{"formula": "alpha-cristobalite GeO2(1 0 0) slab", "case": "7.4 Å thick", "xc": "PBEsol", "E_vac − E_CBM [eV]": 4.9}
{"formula": "AuCuSnBi(11-20) slab", "sg": "P3m1", "case": "8.7 Å thick", "xc": "LDA", "remark": "doubtful: it includes the strain energy of another functional's geometry", "surface formation energy [J m⁻²]": 0.9}
{"formula": "NiAuCu2In2(11-20) slab", "sg": "P3m1", "case": "6.6 Å thick", "xc": "PBEsol", "surface formation energy [J m⁻²]": 1.1}
{"formula": "PbSiC2", "sg": "R3m", "case": "Sb substituting for Pb, under -1% of biaxial strain in the (0001) plane (on the ordered crystal's own axes), 1 in 7", "xc": "PW91", "remark": "doubtful: it includes the strain energy of another functional's geometry", "substitutional energy [eV]": -0.6}
{"formula": "WTi3Si4", "sg": "Pmm2", "case": "Sc_Ti (site 1 of 3), 1/12 substitution", "xc": "PBEsol", "substitutional energy [eV]": 0.5}
{"formula": "B2 RuAl(1 1 0) slab", "case": "10.6 Å thick", "xc": "PBEsol", "remark": "doubtful: it includes the strain energy of another functional's geometry", "surface formation energy [J m⁻²]": 2.6}
{"formula": "MgP2TiS6", "sg": "C2", "case": "sheet, 2 layers", "xc": "HSE06", "remark": "not the ground state", "net magnetization [Bohr magnetons per atom]": 0.2}
{"formula": "Rb2LiInCl6", "sg": "R-3m", "xc": "HSE06@PBE", "computed bandgap [eV]": 4.8}
{"formula": "LuCu5", "sg": "F-43m", "case": "V_Cu[0] (6-fold site), 24-atom supercell, Cu-rich conditions", "xc": "r2SCAN+SOC", "remark": "doubtful: it includes the strain energy of another functional's geometry", "E_f [eV]": 1.1}
{"formula": "Ge5Si11", "sg": "Pm", "xc": "PBEsol", "lattice constant a [angstrom]": 6.745, "b lattice parameter [angstrom]": 3.903, "unit-cell edge length c [angstrom]": 12.92}
{"formula": "KNaH2", "sg": "P4/mmm", "case": "(110) surface, 10.3 Å film", "xc": "optB88-vdW", "surface formation energy [J m⁻²]": 0.2}
{"formula": "Cd2GeSiO6", "sg": "R3", "xc": "HSE06", "computed bandgap [eV]": 3.4}
{"formula": "SnSSe", "sg": "P-3m1", "case": "Ta_Sn, ε_biaxial = -0.8%, strain plane (0001) in the ordered-cell basis, Ta doping level 12.5%", "xc": "PBE+D3(BJ)-ATM", "remark": "doubtful", "total spin moment ms of the cell [μB]": 0.435, "maximum atom-resolved spin moment [μB]": 0.086}
{"formula": "rutile SnO2(1 0 0) slab", "sg": "P4_2/mnm", "case": "9.7 Å thick", "expt.": "bulk SnO2 (rutile, P42/mnm): band gap = 3.7 eV (0 K)", "xc": "HSE06@PBE", "computed direct band gap [eV]": 2.984}
{"formula": "chalcopyrite CuInS2(1 1 0) slab", "case": "3.9 Å thick", "expt.": "CuInS2 (I-42d): ionisation energy = 5.05 eV", "xc": "HSE03", "E_vac − E_VBM [eV]": 5.9}
{"formula": "α-Ta2C(11-20) slab", "case": "7.7 Å thick", "xc": "PBEsol", "surface formation energy [J m⁻²]": 3.8}
{"formula": "MgZn2Te3", "sg": "P3m1", "xc": "vdW-DF-cx", "computed direct band gap [eV]": 1.365}
{"formula": "Cd3Se2Te", "sg": "Cmc2_1", "xc": "r2SCAN", "lattice constant a [angstrom]": 13.31, "b lattice parameter [angstrom]": 7.675, "unit-cell edge length c [angstrom]": 7.249}
{"formula": "Sr2AgAuBi2", "sg": "P-6m2", "xc": "PET-OMAD-S (machine-learned potential)", "elastic stiffness coefficient c44 [GPa]": 19.72, "Hill-averaged Poisson ratio": 0.264, "longitudinal wave velocity of the polycrystalline aggregate [km s⁻¹]": 2.928, "vt (polycrystal) [km s⁻¹]": 1.658, "Debye temperature (elastic) [K]": 178.8}
{"formula": "K2PtC2", "sg": "P-3m1", "case": "Au_Pt, 1/6 substitution", "xc": "r2SCAN", "remark": "doubtful", "substitutional energy [eV]": 1.0}
{"formula": "Li3GaIn2O6", "sg": "C2/m", "xc": "PBE", "remark": "doubtful", "hole conductivity effective mass (directional harmonic mean) [mₑ]": 1.596}
{"formula": "Zn3SeTe2", "sg": "P3m1", "case": "Te_Se[0], 24-atom supercell", "xc": "r2SCAN", "average outward relaxation of the first-neighbor shell around the defect [angstrom]": 0.117, "largest displacement of a host atom [angstrom]": 0.160}
{"formula": "Bi2Te3", "sg": "R-3m", "case": "sheet, 2 layers", "xc": "PBE+D3(BJ)", "mean nearest-neighbor separation [angstrom]": 3.098, "thickness t measured between outermost atomic centres [angstrom]": 17.72, "mean spacing of neighbouring layers [angstrom]": 10.16}
{"formula": "AlNbN2Br2", "sg": "Pm", "case": "2D form, 2L", "xc": "HSE06@PBE", "remark": "doubtful", "E_vac − E_CBM [eV]": 3.8}